Simulation summary

r²SCAN+U predicts that orthorhombic PrNiO₃ in Pnma, no. 62 (remark: 4f moments left out) has a magnetic moment of 0.20 μB/atom.
r2SCAN gives Mg11GeSe8S4 in R-3m a magnetic moment of 0.00 μB/atom.
r²SCAN+rVV10 predicts that trigonal Zn₂In₂S₅ in P3̄m1, no. 164 has a magnetic moment of 0.00 μB/atom.
r²SCAN+rVV10 gives Sr2Ca5Zn2As2Se6 in P-3m1 a magnetic moment of 0.00 μB/atom.
r2SCAN gives tetragonal SrNiBN in P4/nmm, no. 129 a magnetic moment of 0.00 μB/atom.
r²SCAN+rVV10 predicts that rhombohedral K₂NbSe₂ in R3m, no. 160 has a magnetic moment of 0.00 μB/atom.
r2SCAN gives tetragonal Ti₅Si₅Se₄S in P4/n, no. 85 a magnetic moment of 0.00 μB/atom.
HSEsol gives rhombohedral Sc₂Th₃N₆ in R3̄c, no. 167 a magnetic moment of 0.00 μB/atom.
r²SCAN+rVV10 predicts that rhombohedral Sc₅Tl₂B₈ in R3̄m, no. 166 has a magnetic moment of 0.00 μB/atom.
r²SCAN+rVV10 predicts that monoclinic Ge₂TeS in P2₁/c, no. 14 has a magnetic moment of 0.00 μB/atom.
r²SCAN+rVV10 gives hexagonal TlTbS₂ in P6₃/mmc, no. 194 (remark: 4f moments left out) a magnetic moment of 0.00 μB/atom.
HSE06 gives monoclinic Cu₂GeO₃ in Cc, no. 9 a magnetic moment of 0.00 μB/atom.